First-principles data

Within DFT-r2SCAN, Nb3KO8 (space group No. 63) (absolute temperature 300 K) is found to have a wavenumber below which modes carry 50% of the heat in a polycrystal with 100 nm grains of 87 cm^-1 and a wavenumber below which modes carry 90% of the heat in a polycrystal with 100 nm grains of 397 cm^-1.
Cu2AgSbS4 (space group No. 121) (absolute temperature 300 K) was studied in DFT-r2SCAN, where its wavenumber below which modes carry 50% of the heat in a polycrystal with 100 nm grains equals 41 cm^-1 and its wavenumber below which modes carry 90% of the heat in a polycrystal with 100 nm grains equals 103 cm^-1.
Ca5Ge3O11 (space group P-1) (at 600 K) was studied in DFT-r2SCAN, where its wavenumber below which modes carry 50% of the heat in a polycrystal with 100 nm grains equals 62 cm^-1 and its wavenumber below which modes carry 90% of the heat in a polycrystal with 100 nm grains equals 258 cm^-1.
Within DFT-r2SCAN, RuMgCa2O6 (space group No. 14) (absolute temperature 600 K) is found to have a wavenumber below which modes carry 50% of the heat in a polycrystal with 100 nm grains of 86 cm^-1 and a wavenumber below which modes carry 90% of the heat in a polycrystal with 100 nm grains of 308 cm^-1.
Within r2SCAN+U, FeMnSi2O6 (space group No. 15) (absolute temperature 300 K) is found to have a wavenumber below which modes carry 50% of the heat in a polycrystal with 100 nm grains of 92 cm^-1 and a wavenumber below which modes carry 90% of the heat in a polycrystal with 100 nm grains of 379 cm^-1.
Cs2Ag2PaTe4 (space group C2/m) (at 300 K) was studied in r2SCAN+rVV10, where its wavenumber below which modes carry 50% of the heat in a polycrystal with 100 nm grains equals 26 cm^-1 and its wavenumber below which modes carry 90% of the heat in a polycrystal with 100 nm grains equals 72 cm^-1.
Within DFT-r2SCAN, half-Heusler BiPtSc (absolute temperature 300 K) is found to have a wavenumber below which modes carry 50% of the heat in a polycrystal with 100 nm grains of 58 cm^-1 and a wavenumber below which modes carry 90% of the heat in a polycrystal with 100 nm grains of 122 cm^-1.
RbCdAuS2 (space group Pcca) (at 300 K) was studied in r2SCAN+rVV10, where its wavenumber below which modes carry 50% of the heat in a polycrystal with 100 nm grains equals 29 cm^-1 and its wavenumber below which modes carry 90% of the heat in a polycrystal with 100 nm grains equals 103 cm^-1.
Within r2SCAN+U, LaMo3B4O12 (space group No. 155) (absolute temperature 300 K) is found to have a wavenumber below which modes carry 50% of the heat in a polycrystal with 100 nm grains of 89 cm^-1 and a wavenumber below which modes carry 90% of the heat in a polycrystal with 100 nm grains of 204 cm^-1.
Within DFT-r2SCAN, Y3Sb5O12 (space group No. 217) (absolute temperature 300 K) is found to have a wavenumber below which modes carry 50% of the heat in a polycrystal with 100 nm grains of 41 cm^-1 and a wavenumber below which modes carry 90% of the heat in a polycrystal with 100 nm grains of 232 cm^-1.
InFeBi2O6 (space group No. 146) (absolute temperature 300 K) was studied in r2SCAN+U, where its wavenumber below which modes carry 50% of the heat in a polycrystal with 100 nm grains equals 48 cm^-1 and its wavenumber below which modes carry 90% of the heat in a polycrystal with 100 nm grains equals 171 cm^-1.
CoZrSbO6 (space group P42nm) (at 300 K) was studied in r2SCAN+U, where its wavenumber below which modes carry 50% of the heat in a polycrystal with 100 nm grains equals 97 cm^-1 and its wavenumber below which modes carry 90% of the heat in a polycrystal with 100 nm grains equals 269 cm^-1.
Within r2SCAN+U, Ni7Sr9O21 (space group No. 167) (absolute temperature 300 K) is found to have a wavenumber below which modes carry 50% of the heat in a polycrystal with 100 nm grains of 47 cm^-1 and a wavenumber below which modes carry 90% of the heat in a polycrystal with 100 nm grains of 153 cm^-1.
InTeO3F (space group No. 14) (absolute temperature 300 K) was studied in r2SCAN+rVV10, where its wavenumber below which modes carry 50% of the heat in a polycrystal with 100 nm grains equals 49 cm^-1 and its wavenumber below which modes carry 90% of the heat in a polycrystal with 100 nm grains equals 165 cm^-1.
Within r2SCAN+rVV10, GaGeAsSe (space group No. 156) (absolute temperature 600 K) is found to have a wavenumber below which modes carry 50% of the heat in a polycrystal with 100 nm grains of 65 cm^-1 and a wavenumber below which modes carry 90% of the heat in a polycrystal with 100 nm grains of 116 cm^-1.
Within DFT-r2SCAN, Cu4HfS4 (space group I-42m) (at 300 K) is found to have a wavenumber below which modes carry 50% of the heat in a polycrystal with 100 nm grains of 41 cm^-1 and a wavenumber below which modes carry 90% of the heat in a polycrystal with 100 nm grains of 109 cm^-1.
Ga2Ag2Te3Se (space group No. 5) (absolute temperature 300 K) was studied in r2SCAN+rVV10, where its wavenumber below which modes carry 50% of the heat in a polycrystal with 100 nm grains equals 37 cm^-1 and its wavenumber below which modes carry 90% of the heat in a polycrystal with 100 nm grains equals 87 cm^-1.
Within r2SCAN+rVV10, In2VTe4 (space group P-3m1) (at 600 K) is found to have a wavenumber below which modes carry 50% of the heat in a polycrystal with 100 nm grains of 42 cm^-1 and a wavenumber below which modes carry 90% of the heat in a polycrystal with 100 nm grains of 76 cm^-1.
Within DFT-r2SCAN, ScZr3F15 (space group R-3c) (at 600 K) is found to have a wavenumber below which modes carry 50% of the heat in a polycrystal with 100 nm grains of 83 cm^-1 and a wavenumber below which modes carry 90% of the heat in a polycrystal with 100 nm grains of 259 cm^-1.
InNaO2 (space group No. 166) (absolute temperature 300 K) was studied in DFT-r2SCAN, where its wavenumber below which modes carry 50% of the heat in a polycrystal with 100 nm grains equals 120 cm^-1 and its wavenumber below which modes carry 90% of the heat in a polycrystal with 100 nm grains equals 214 cm^-1.
Within r2SCAN+U, GaCoCuO4 (space group No. 74) (absolute temperature 300 K) is found to have a wavenumber below which modes carry 50% of the heat in a polycrystal with 100 nm grains of 103 cm^-1 and a wavenumber below which modes carry 90% of the heat in a polycrystal with 100 nm grains of 252 cm^-1.
Within DFT-r2SCAN, orthorhombic AgF2 (absolute temperature 300 K) is found to have a wavenumber below which modes carry 50% of the heat in a polycrystal with 100 nm grains of 65 cm^-1 and a wavenumber below which modes carry 90% of the heat in a polycrystal with 100 nm grains of 354 cm^-1.
Sr4SnSe5 (space group I4) (at 300 K) was studied in r2SCAN+rVV10, where its wavenumber below which modes carry 50% of the heat in a polycrystal with 100 nm grains equals 74 cm^-1 and its wavenumber below which modes carry 90% of the heat in a polycrystal with 100 nm grains equals 136 cm^-1.
Within r2SCAN+rVV10, SnGa4Sb2Se (space group No. 121) (absolute temperature 300 K) is found to have a wavenumber below which modes carry 50% of the heat in a polycrystal with 100 nm grains of 56 cm^-1 and a wavenumber below which modes carry 90% of the heat in a polycrystal with 100 nm grains of 108 cm^-1.
CrFeY2O6 (space group No. 14) (absolute temperature 300 K) was studied in r2SCAN+U, where its wavenumber below which modes carry 50% of the heat in a polycrystal with 100 nm grains equals 90 cm^-1 and its wavenumber below which modes carry 90% of the heat in a polycrystal with 100 nm grains equals 268 cm^-1.
InSmBa3S6 (space group No. 167) (absolute temperature 300 K) was studied in r2SCAN+rVV10, where its wavenumber below which modes carry 50% of the heat in a polycrystal with 100 nm grains equals 47 cm^-1 and its wavenumber below which modes carry 90% of the heat in a polycrystal with 100 nm grains equals 160 cm^-1.
Within DFT-r2SCAN, Gd7O12 (space group No. 148) (absolute temperature 300 K) is found to have a wavenumber below which modes carry 50% of the heat in a polycrystal with 100 nm grains of 57 cm^-1 and a wavenumber below which modes carry 90% of the heat in a polycrystal with 100 nm grains of 143 cm^-1.
Within DFT-r2SCAN, kyawthuite (BiSbO4) (space group No. 15) (absolute temperature 300 K) is found to have a wavenumber below which modes carry 50% of the heat in a polycrystal with 100 nm grains of 72 cm^-1 and a wavenumber below which modes carry 90% of the heat in a polycrystal with 100 nm grains of 382 cm^-1.
Within r2SCAN+U+rVV10, NiCsI3 (space group No. 194) (absolute temperature 300 K) is found to have a wavenumber below which modes carry 50% of the heat in a polycrystal with 100 nm grains of 31 cm^-1 and a wavenumber below which modes carry 90% of the heat in a polycrystal with 100 nm grains of 86 cm^-1.
RuGaSr4O8 (space group No. 65) (absolute temperature 600 K) was studied in DFT-r2SCAN, where its wavenumber below which modes carry 50% of the heat in a polycrystal with 100 nm grains equals 78 cm^-1 and its wavenumber below which modes carry 90% of the heat in a polycrystal with 100 nm grains equals 365 cm^-1.
WZrSrO6 (space group No. 163) (absolute temperature 300 K) was studied in DFT-r2SCAN, where its wavenumber below which modes carry 50% of the heat in a polycrystal with 100 nm grains equals 60 cm^-1 and its wavenumber below which modes carry 90% of the heat in a polycrystal with 100 nm grains equals 228 cm^-1.
Within DFT-r2SCAN, SmBS3 (space group No. 33) (absolute temperature 300 K) is found to have a wavenumber below which modes carry 50% of the heat in a polycrystal with 100 nm grains of 43 cm^-1 and a wavenumber below which modes carry 90% of the heat in a polycrystal with 100 nm grains of 106 cm^-1.